Calculated properties

The etch step (*Si)(*SiH)SiF2 + H2O(g) → (*SiH)SiF2(OH) + *SiH (H2O breaking the Si-Si back bond; once the site has reacted with 1 HF) on Si(110), with one H on each top Si atom (1.25 nm² cell) was studied in HSE06-D3(BJ)//r²SCAN+rVV10 with a ωB97M-V cluster correction (remark: not checked against measurements), where its E_ads of the reactant (negative if bound) equals -0.20 eV and its relative energy of the product (separated reactants = 0) equals -1.64 eV.
The etch step (*O)2Si(OH)2 + H2O(g) → (*O)Si(OH)3 + *OH (H2O breaking the Si-O back bond, with a neighbouring group of the surface as the proton's relay) on α-quartz SiO2(0001) with a geminal silanol density of 9.7 nm⁻² (lateral cell size: 1.44 nm²) was studied in HSE06-D3(BJ)//r²SCAN+rVV10 with a CCSD(T) cluster correction (remark: not checked against measurements), where its E_ads of the reactant (negative if bound) equals -0.47 eV and its relative energy of the product (separated reactants = 0) equals 0.97 eV.